First-principles data

According to RPBE on rescaled rev-vdW-DF2 geometries, Ir-doped W(100) (one substitutional Ir in the topmost layer) (remark: the same calculation in rev-vdW-DF2 missed its lab check on pure metals) has a substitutional formation energy E_form (Ir supplied by solid iridium, W removed to solid tungsten) of -1.08 eV and a segregation energy relative to the equivalent site 4.6 Å below the surface (negative if this site is favored) of -1.58 eV.
At the ωB97X-D3(BJ) level, the gas-phase ligand exchange MoOF4 + Al(N(CH3)2)3 → MoO(N(CH3)2)F3 + Al(N(CH3)2)2F shows an entropy change of the reaction at 298 K and 1 bar of 34.1 J/(mol K) and a zero-point energy correction to the reaction enthalpy of -0.2 kJ/mol.
At the HSE06 level, an added Cl atom (bonded to 1 Ga at 2.48 Å, 1 In at 2.60 Å and 1 Zn at 2.62 Å; 1.8 Å into the amorphous InGaZnO4 from the interface) at an O vacancy with added 2 Cl (charge 0; 0.9 Å into the amorphous InGaZnO4 from the interface) in a stack of a-Al₂O₃/a-InGaZnO₄ stack (remark: one small model of the interface; includes a wider rearrangement of the stack) shows a q_IAO(Cl) in the ground state of -0.21 e.
According to HSE06, Os on the Al site (Os_Al) in sapphire (alumina) (charge +1, spin 1, about C1 symmetry, nucleus: Os with 6 O at 1.94 to 2.02 Å, part of the defect and with the most spin) (remark: transition-metal guests' couplings missed their lab check; not fully relaxed; much of the isotropic part may be the PAW potential's error; the PAW potential made test molecules' isotropic parts too large; the orbital term is left out, and may be large; the isotropic part lacks core polarization; in a test radical the isotropic part was over 25% off the all-electron value) has a smallest-magnitude principal value of the ¹⁸⁹Os hyperfine tensor of -243 MHz, a principal ¹⁸⁹Os hyperfine coupling constant (second largest in magnitude) of -364 MHz and a largest-magnitude principal value of the ¹⁸⁹Os hyperfine tensor of -393 MHz.
According to rev-vdW-DF2, the reaction SiH₂Cl₂* → SiH₂Cl* + Cl* on Si-terminated IrSi(011) (axes b < a < c) precovered with 7.6 Si per nm² (cell cross-section 1.57 nm^2) (remark: not checked against measurements; the surface itself rearranges) has a ΔEr (each adsorbed species calculated separately) of -0.92 eV.
At the G0W0 from r²SCAN + r²SCAN relaxation energies level, Bi on Ce's site in ceria (CeO2) (space group Fm-3m) (remark: spin-orbit coupling matters here, and is left out; r2SCAN misplaces the host's 4f levels; the host's gap may be too narrow; not converged with the cell's size; not checked against measurements) shows a (+/−) CTL above the VBM of 1.18 eV.
At the r²SCAN on HSE06 geometries level, a defect pair of Mg at a substitutional site and O at a substitutional site (Mg_C–O_C) in cubic diamond (carbon) (charge 0, spin 1, about Cs symmetry, nucleus: Mg with 1 O at 1.73 Å and 10 C at 1.83 to 2.59 Å, part of the defect, 2.43 Å from the atom with the most spin) (remark: the ground state is unsure; the isotropic part lacks core polarization) shows a ²⁵Mg Fermi contact term a_iso of 2.37 MHz and a ²⁵Mg axial hyperfine parameter b (A∥ = a + 2b) of -2.22 MHz.
At the BEEF-vdW on rescaled rev-vdW-DF2 geometries level, the NiSi(010) slab with one Ag atom substituted at the Ni site 3.3 Å below its Ni/Si-terminated surface (c > a > b cell setting) (remark: the same calculation in rev-vdW-DF2 missed its lab check on pure metals) shows an incorporation energy of Ag in place of Ni with respect to crystalline Ag and ferromagnetic crystalline Ni of 2.47 eV and a segregation energy relative to the equivalent site 5.0 Å below the surface (negative if this site is favored) of -0.04 eV.
According to r²SCAN, diffusion of the interstitial Cu along the Σ13 (31-40) twin boundary in WC-type TaN (remark: not checked against measurements; a path might leave an antisite behind) has a lowest-direction migration energy relative to bulk of -2.02 eV and a migration barrier in the easiest direction minus the bulk's, plus the segregation energy of -7.69 eV.
At the r²SCAN on HSE06 geometries level, a defect pair of Si at a substitutional site and the H interstitial (Si_Ge–Hᵢ) in germanium-I (at the measured lattice, charge 0, spin 1/2, about C3v symmetry, nucleus: Ge with 4 Ge at 2.44 to 2.45 Å, 8.41 Å from the atom with the most spin, mean of 3 alike) (remark: this charge is never the stable one; probably depends on the cell's size) shows a Voronoi spin population of the atom of 0.012 electrons.
According to r²SCAN+rVV10//rev-vdW-DF2, Cu(P(CH3)3)Cp adsorbed on Al-terminated θ-CuAl2(001) precovered with 6.0 C2H5 per nm² (1.83 nm² cell) (remark: the same calculation in rev-vdW-DF2 missed its lab check on clean surfaces; the search may have missed a lower arrangement of the layer) has a formation energy (against Cu(P(CH3)3)Cp(g)) of -0.59 eV.
According to harmonic transition-state theory on RPBE//rev-vdW-DF2, TaCl₅(ads) → TaCl₄(ads) + Cl(ads) on TaSi₂(10-12) (Si termination, H precoverage 13.8 nm⁻²) (cell cross-section 1.53 nm^2) (remark: the surface itself rearranges; any barrier to entering the layer is left out; may be too fast, as any rise to the separated fragments isn't counted) has a log10 γ (reaction probability per gas-phase collision with the surface, no blocking by the layer, 300 °C) of -16.7.